{"formula": "monoclinic zirconium(IV) oxide", "case": "Te_O center, charge -1, spin 1/2, on the O site with 3 Zr at a mean 2.09 Å, about C1 symmetry, nucleus: Zr with 7 O at 2.06 to 2.26 Å, 3.22 Å from the atom with the most spin", "xc": "DD-PBE0 on HSE06 geometries", "remark": "hardly checked against measurements for such a metal; the orbital term is left out, and may be large; the isotropic part lacks core polarization", "⁹¹Zr anisotropic hyperfine coupling constant b (A∥ = a + 2b) [MHz]": -1.03}